DFT results

HSE06 predicts that ordered RbGaSi0.5Ge0.5 (space group P-6m2) has a calculated energy gap of 0.5 eV.
r²SCAN+D3(BJ) gives NbHf2Se2Te4 (space group P3m1) a calculated energy gap of 0.0 eV.
M06-2X predicts that ordered MgSe0.25Te0.75 (space group R3m) has a calculated energy gap of 4.8 eV.
r²SCAN gives Ta4C3Si (space group Pmm2) a calculated energy gap of 0.0 eV.